Calculated properties

| Compound | Case | Functional | Remark | Result |
|---|---|---|---|---|
| the reaction cyclo[C(CH(CH3)2)CHCH2C(CH3)CHCH]* → cymene* + H* on Ru(10-11) | cymene: p-cymene | harmonic transition-state theory on rev-vdW-DF2 | this method missed its lab check on barriers; the saddle is mainly another motion than the bond's breaking | log10 of the forward rate constant in s⁻¹ at 200 °C 8.9; log10 of the forward rate constant in s⁻¹ at 300 °C 9.6; log10 of the forward rate constant in s⁻¹ at 400 °C 10.1; log10 of the reverse reaction rate per site in s⁻¹ at unit coverages and 300 °C 1.4 |
| reaction Mo(CH2CHCH2)Cp(CO)2* → Mo(cyclo[CCHCHCHCH])(CH2CHCH2)(CO)2* + H* on Mo(110) precovered with 2.9 CH2CHCH2 per nm² | lateral cell area: 1.75 nm² | harmonic transition-state theory on optB88-vdW//rev-vdW-DF2 | the same calculation in rev-vdW-DF2 missed its lab check on clean surfaces' barriers; the layer rearranges into a higher form than its reference, and a lower one may exist; an adsorbed state may be short-lived; the search may have missed a lower arrangement of the layer; may be too fast, as any rise to the separated fragments isn't counted | log10 of the forward rate constant in s⁻¹ at 200 °C 1.9; log10 of the forward rate constant in s⁻¹ at 300 °C 3.6; log10 of the forward rate constant in s⁻¹ at 400 °C 4.9 |
| the reaction Mo(C6H6)(NH3)* → Mo(C6H6)* + NH3* on Mo/N-terminated β-Mo2N(001) | - | harmonic transition-state theory on RPBE//rev-vdW-DF2 | close to its periodic image, so may depend on the cell's size | log10 of the forward rate constant in s⁻¹ at 200 °C 4.4; log10 of the forward rate constant in s⁻¹ at 300 °C 5.8; log10 of the forward rate constant in s⁻¹ at 400 °C 6.8 |
| the reaction CH2CC* + O* → CHCC* + OH* on Rh(211) | - | harmonic transition-state theory on r2SCAN+rVV10//rev-vdW-DF2 | the same calculation in rev-vdW-DF2 missed its lab check on barriers; the slab's lower magnetic state isn't used | log10 of the forward rate constant in site⁻¹ s⁻¹ at 200 °C and unit coverages 0.5; log10 of the forward rate constant in site⁻¹ s⁻¹ at 300 °C and unit coverages 2.7; log10 of the forward rate constant in site⁻¹ s⁻¹ at 400 °C and unit coverages 4.2; log10 of the reverse reaction rate per site in s⁻¹ at unit coverages and 300 °C 2.9 |
| the reaction SiCl2CH3* → CH3* + SiCl2* on Si-terminated tetragonal MoSi2(112) | - | harmonic transition-state theory on optB88-vdW//rev-vdW-DF2 | the same calculation in rev-vdW-DF2 missed its lab check on barriers; only an estimate, as no saddle converged | log10 of the forward rate constant in s⁻¹ at 200 °C 0.4; log10 of the forward rate constant in s⁻¹ at 300 °C 2.4; log10 of the forward rate constant in s⁻¹ at 400 °C 3.9; log10 of the reverse reaction rate per site in s⁻¹ at unit coverages and 300 °C 1.9 |
| step Ti(CH3C(CH3)O)* → Ti* + CH3C(CH3)O* on the N/Ti-terminated TiN(100) surface | - | harmonic transition-state theory on rev-vdW-DF2 | this method missed its lab check on barriers | log10 of the forward rate constant in s⁻¹ at 200 °C -4.8; log10 of the forward rate constant in s⁻¹ at 300 °C -1.5; log10 of the forward rate constant in s⁻¹ at 400 °C 0.6; log10 of the reverse reaction rate per site in s⁻¹ at unit coverages and 300 °C 13.1 |
| Al(C2H5)Cl2* dissociation to Al(C2H5)Cl* + Cl* on the RhAl(110) surface exposing both Al and Rh | - | harmonic transition-state theory on optB88-vdW//rev-vdW-DF2 | the same calculation in rev-vdW-DF2 missed its lab check on barriers | log10 of the forward rate constant in s⁻¹ at 200 °C 11.5; log10 of the forward rate constant in s⁻¹ at 300 °C 11.7; log10 of the forward rate constant in s⁻¹ at 400 °C 11.8; log10 of the reverse reaction rate per site in s⁻¹ at unit coverages and 300 °C 11.6; reactive sticking coefficient at 300 °C (log10) 0.0 |
| reaction AlCpI2* → AlCpI* + I* on Al-terminated γ-TiAl(110) | - | harmonic transition-state theory on r2SCAN+rVV10//rev-vdW-DF2 | the same calculation in rev-vdW-DF2 missed its lab check on barriers; the barrier may be too low, as DFT didn't follow the whole path; the slab's lower magnetic state isn't used | log10 of the forward rate constant in s⁻¹ at 200 °C 3.4; log10 of the forward rate constant in s⁻¹ at 300 °C 5.1; log10 of the forward rate constant in s⁻¹ at 400 °C 6.2; log10 of the reverse reaction rate per site in s⁻¹ at unit coverages and 300 °C 2.3; reactive sticking coefficient at 300 °C (log10) 0.0 |
| SiH2F2(a) → SiHF2(a) + H(a) on the W(110) facet | - | harmonic transition-state theory on RPBE//rev-vdW-DF2 | it probably has a faster way to split | log10 of the forward rate constant in s⁻¹ at 200 °C 11.7; log10 of the forward rate constant in s⁻¹ at 300 °C 11.9; log10 of the forward rate constant in s⁻¹ at 400 °C 12.1; log10 of the reverse reaction rate per site in s⁻¹ at unit coverages and 300 °C 10.9; reactive sticking coefficient at 300 °C (log10) 0.0 |
| the reaction AlFI* → AlF* + I* on Al/Ni-terminated NiAl(110) | - | harmonic transition-state theory on r2SCAN+rVV10//rev-vdW-DF2 | the same calculation in rev-vdW-DF2 missed its lab check on barriers | log10 of the forward rate constant in s⁻¹ at 200 °C 11.1; log10 of the forward rate constant in s⁻¹ at 300 °C 11.4; log10 of the forward rate constant in s⁻¹ at 400 °C 11.6; log10 of the reverse reaction rate per site in s⁻¹ at unit coverages and 300 °C 9.6 |
| Al(CH3)2ClI* → Al(CH3)2Cl* + I* on the Al-terminated Al3Ta(110) surface | - | harmonic transition-state theory on RPBE//rev-vdW-DF2 | an earlier saddle may be higher; only an estimate, as no saddle converged | log10 of the forward rate constant in s⁻¹ at 200 °C 7.3; log10 of the forward rate constant in s⁻¹ at 300 °C 8.0; log10 of the forward rate constant in s⁻¹ at 400 °C 8.5; log10 of the reverse reaction rate per site in s⁻¹ at unit coverages and 300 °C 7.2 |
| CH2CNHCH* dissociation to CH2CNHC* + H* on the CoSi(100) surface exposing both Co and Si | - | harmonic transition-state theory on optB88-vdW//rev-vdW-DF2 | the same calculation in rev-vdW-DF2 missed its lab check on barriers | log10 of the forward rate constant in s⁻¹ at 200 °C 3.7; log10 of the forward rate constant in s⁻¹ at 300 °C 5.3; log10 of the forward rate constant in s⁻¹ at 400 °C 6.5; log10 of the reverse reaction rate per site in s⁻¹ at unit coverages and 300 °C 10.7 |
| bond scission of adsorbed Co(PF3)2 that gives Co(PF3)* and PF3* on the Si-terminated (111) surface of CoSi2 | - | harmonic transition-state theory on optB88-vdW//rev-vdW-DF2 | the same calculation in rev-vdW-DF2 missed its lab check on barriers | log10 of the forward rate constant in s⁻¹ at 200 °C 4.3; log10 of the forward rate constant in s⁻¹ at 300 °C 5.8; log10 of the forward rate constant in s⁻¹ at 400 °C 6.8; log10 of the reverse reaction rate per site in s⁻¹ at unit coverages and 300 °C -0.4 |
| reaction TiCl2* + H* → TiCl* + HCl* on Si/Ti-terminated C54-TiSi2(131) (axes a < b < c) | - | harmonic transition-state theory on rev-vdW-DF2 | this method missed its lab check on barriers; freeing the products takes more than this barrier; the saddle is mainly another motion than the bond's breaking; a reactant or product has no intact minimum | log10 of the forward rate constant in site⁻¹ s⁻¹ at 200 °C and unit coverages -17.2; log10 of the forward rate constant in site⁻¹ s⁻¹ at 300 °C and unit coverages -11.8; log10 of the forward rate constant in site⁻¹ s⁻¹ at 400 °C and unit coverages -7.9 |
| breakdown of CH3NH already adsorbed on Al/Co-terminated CoAl(110) into CH3* and NH* | - | harmonic transition-state theory on RPBE//rev-vdW-DF2 | - | log10 of the forward rate constant in s⁻¹ at 200 °C -1.0; log10 of the forward rate constant in s⁻¹ at 300 °C 1.5; log10 of the forward rate constant in s⁻¹ at 400 °C 3.2; log10 of the reverse reaction rate per site in s⁻¹ at unit coverages and 300 °C -3.4 |
| the reaction HCO* → CH* + O* on Si-terminated Mo3Si(110) | - | harmonic transition-state theory on RPBE//rev-vdW-DF2 | - | log10 of the forward rate constant in s⁻¹ at 200 °C 8.6; log10 of the forward rate constant in s⁻¹ at 300 °C 9.4; log10 of the forward rate constant in s⁻¹ at 400 °C 9.9; log10 of the reverse reaction rate per site in s⁻¹ at unit coverages and 300 °C 2.3 |
| the reaction cyclo[CCH(O)CHCHCHCH]* → CHCHCHCHCCHO* on Ir(211) | - | harmonic transition-state theory on RPBE//rev-vdW-DF2 | - | log10 of the forward rate constant in s⁻¹ at 200 °C 12.3; log10 of the forward rate constant in s⁻¹ at 300 °C 12.6; log10 of the forward rate constant in s⁻¹ at 400 °C 12.8; common logarithm of the rate constant of the back reaction in s⁻¹ at 300 °C -0.2 |
| reaction CpH* → (Cp)* + H* on Si-terminated ZrSi2(021) (axes c < a < b) | - | harmonic transition-state theory on RPBE//rev-vdW-DF2 | - | log10 of the forward rate constant in s⁻¹ at 200 °C 5.6; log10 of the forward rate constant in s⁻¹ at 300 °C 7.1; log10 of the forward rate constant in s⁻¹ at 400 °C 8.1; log10 of the reverse reaction rate per site in s⁻¹ at unit coverages and 300 °C 4.4; reactive sticking coefficient at 300 °C (log10) -9.1 |
| reaction of adsorbed TaNI2 with adsorbed H to form adsorbed TaNI and HI on the N-terminated (10-11) surface of ε-TaN | - | harmonic transition-state theory on RPBE//rev-vdW-DF2 | only an estimate, as no saddle converged | log10 of the forward rate constant in site⁻¹ s⁻¹ at 200 °C and unit coverages -13.0; log10 of the forward rate constant in site⁻¹ s⁻¹ at 300 °C and unit coverages -8.5; log10 of the forward rate constant in site⁻¹ s⁻¹ at 400 °C and unit coverages -5.4; log10 of the reverse reaction rate per site in s⁻¹ at unit coverages and 300 °C 11.0 |
| cyclo[C(CH2CH3)(SiI3)CHCHCHCH]* dissociation to (EtCp)* and SiI3* over Ru/Si-terminated RuSi(110) in the CsCl structure | - | harmonic transition-state theory on RPBE//rev-vdW-DF2 | a lower path, on which other bonds change too, may exist; only an estimate, as no saddle converged; the reactant is unbound in this method, so this means little | log10 of the forward rate constant in s⁻¹ at 200 °C -1.2; log10 of the forward rate constant in s⁻¹ at 300 °C 1.2; log10 of the forward rate constant in s⁻¹ at 400 °C 2.8 |
| the reaction CH2C(CH2)NCCHN* → CH2C(CH2)NC* + HCN* on Ni-terminated δ-Ni2Si(100) (axes b < a < c) | - | harmonic transition-state theory on RPBE//rev-vdW-DF2 | - | log10 of the forward rate constant in s⁻¹ at 200 °C 2.2; log10 of the forward rate constant in s⁻¹ at 300 °C 4.3; log10 of the forward rate constant in s⁻¹ at 400 °C 5.8; log10 of the reverse reaction rate per site in s⁻¹ at unit coverages and 300 °C 4.1 |
| the reaction dmap* + N2H4* → Hdmap* + NH2NH* on Ni(111) | Hdmap: 1-dimethylamino-2-propanol, dmap: 1-dimethylamino-2-propoxide | harmonic transition-state theory on optB88-vdW//rev-vdW-DF2 | the same calculation in rev-vdW-DF2 missed its lab check on barriers; the saddle is only one stage's, and another may be higher; DFT didn't follow the whole path | log10 of the forward rate constant in site⁻¹ s⁻¹ at 200 °C and unit coverages 6.4; log10 of the forward rate constant in site⁻¹ s⁻¹ at 300 °C and unit coverages 7.6; log10 of the forward rate constant in site⁻¹ s⁻¹ at 400 °C and unit coverages 8.4; log10 of the reverse reaction rate per site in s⁻¹ at unit coverages and 300 °C 9.5 |
| the reaction CH3CHCHC* → CH3CCHC* + H* on Co(0001) | - | harmonic transition-state theory on rev-vdW-DF2 | this method missed its lab check on barriers | log10 of the forward rate constant in s⁻¹ at 200 °C 9.9; log10 of the forward rate constant in s⁻¹ at 300 °C 10.5; log10 of the forward rate constant in s⁻¹ at 400 °C 10.9; log10 of the reverse reaction rate per site in s⁻¹ at unit coverages and 300 °C 9.0 |
| the reaction AlBr2Cl* → AlBrCl* + Br* on Al/Sc-terminated Al3Sc(111) | - | harmonic transition-state theory on optB88-vdW//rev-vdW-DF2 | the same calculation in rev-vdW-DF2 missed its lab check on barriers | log10 of the forward rate constant in s⁻¹ at 200 °C 11.1; log10 of the forward rate constant in s⁻¹ at 300 °C 11.4; log10 of the forward rate constant in s⁻¹ at 400 °C 11.5; log10 of the reverse reaction rate per site in s⁻¹ at unit coverages and 300 °C 9.6; reactive sticking coefficient at 300 °C (log10) 0.0 |
| Al(N(CH3)3)* → Al* + N(CH3)3* on Al-terminated RuAl(100) | - | harmonic transition-state theory on rev-vdW-DF2 | this method missed its lab check on barriers; only an estimate, as no saddle converged | log10 of the forward rate constant in s⁻¹ at 200 °C 11.0; log10 of the forward rate constant in s⁻¹ at 300 °C 11.3; log10 of the forward rate constant in s⁻¹ at 400 °C 11.5 |
| breakdown of Al(CH3)2 already adsorbed on Al/Ir-terminated IrAl(110) into Al(CH3)* and CH3* | - | harmonic transition-state theory on RPBE//rev-vdW-DF2 | - | log10 of the forward rate constant in s⁻¹ at 200 °C 10.2; log10 of the forward rate constant in s⁻¹ at 300 °C 10.7; log10 of the forward rate constant in s⁻¹ at 400 °C 11.0; log10 of the reverse reaction rate per site in s⁻¹ at unit coverages and 300 °C 5.6 |